Within rSCAN, ordered Ta0.5Nb0.5VO5 (Pm) (remark: doubtful: it includes the strain energy of another functional's geometry) is found to have an E_mix (ref. TaVO5 and NbVO5, both P2/m) of 0.008 meV per atom.